First-principles data

| Compound | Symmetry | Theory | Shear modulus [GPa] | Young's modulus [GPa] |
|---|---|---|---|---|
| Bi2MgS4 | Pnma | r2SCAN | 16 | 43 |